Calculated properties

We ran rev-vdW-DF2 on MoCl5/MoSi2(10-11) (hexagonal phase, Si termination) (remark: the surface itself rearranges) and found that its nearest surface Si distance from adsorbate Mo is 2.53 Å, its shortest bond from adsorbate Mo to surface Mo is 3.23 Å, its nearest surface Si distance from adsorbate Cl is 2.19 Å, its nearest surface Mo distance from adsorbate Cl is 2.50 Å and its r_max(Mo–Cl), adsorbate-internal bonds is 2.58 Å.